DFT results

(110) B1 titanium carbide surface, 15.3-Å-thick slab / GGA-PBEsol / density of states within about 0.2 eV of the Fermi energy: 0.335 states/eV per atom
SnSiO4 in Pmn21 / GGA-PBEsol / static dielectric constant κ: 12.9
(11-20) CdHgSeTe surface in R3m, no. 160, 4.5-Å-thick slab / rev-vdW-DF2 / electron affinity: 3.93 eV
Bi2Te2Se in R-3m, no. 166, two-dimensional crystal, 2-layer-thick film / DFT-LDA / electron affinity: 4.81 eV
SrSnP, (100) film, about 9 Å thick (on the ordered crystal's own axes), with Bi for the outermost Sn / r²SCAN (remark: doubtful) / density of states within about 0.2 eV of the Fermi energy: 0.348 states/eV per atom
SrFe2HfO6 in R3, no. 146, Va_Sr⁰, 40-atom supercell, referenced to the pure elements / r²SCAN / defect formation energy: 8.01 eV
CdInGaSe4 in I-4, no. 82 / HSEsol / calculated E_gap: 1.84 eV
(11-20) PdNi surface in R-3m, no. 166, 9.4-Å-thick slab / GGA-PBEsol / net spin moment: 0.52 μB/atom